Computed values

Within LAK on r2SCAN geometries, an O atom (bonded to 1 Ga and 2 Zn; 3.59 Å from the defect) at interstitial H (charge -1; as a hydroxyl; nearest metals Ga at 2.4 Å, Zn at 2.5 Å, Zn at 2.5 Å, Zn at 2.6 Å and Zn at 3.0 Å) in amorphous Ga-Zn oxide (Ga:Zn = 1:5) (remark: such values missed their lab check; a learned potential made the glass; it may ionize in a larger cell; metals trap two of the electrons, and in HSE06 such forms are almost never as stable as charge +1; includes a lasting rearrangement of the glass) is found to have a nuclear quadrupole coupling constant C_Q of ¹⁷O of 2.85 MHz.
The complex formed by an O vacancy defect and a N-on-O substitution in ferroelectric orthorhombic hafnium oxide (most favourable atomic arrangement for each defect charge) was studied in r²SCAN (remark: not checked against measurements), where its P_min (q = -1, EF at VBM), lowest principal value of the elastic dipole tensor Pij (P > 0 for expansion) equals -1.1 eV, its intermediate principal value of the elastic dipole tensor (positive = expansive) for charge state -1, Fermi level at the VBM equals -0.5 eV and its P_max(q = -1, EF = E_VBM), largest eigenvalue of the elastic dipole tensor (positive = expansion) equals 4.2 eV.
A surface Rh atom (bonded to 9 Rh, and to C of the adsorbate; level with the adsorbate-free surface's top heavy atom; one of 3 alike) beside reacted GaMe3 (split into CH3Ga (on Rh) and 2 × CH3 (on Rh)) on bare Rh(111) (coverage 1.01 per nm²) was studied in r2SCAN+rVV10 (remark: other products may be lower), where its shortest Rh–Rh bond length equals 2.65 Å, its longest Rh–Rh bond length equals 2.71 Å and its Rh–C bond length to the adsorbate equals 2.27 Å.
Within r²SCAN, wurtzite Al0.67Sc0.33N with 4.17% In on the cation sublattice (zero external stress, random alloy modelled by one Al30Sc16In2N48 SQS) is found to have a static dielectric constant perpendicular to c at fixed strain of 9.60 and a static dielectric constant along c at fixed strain of 12.99.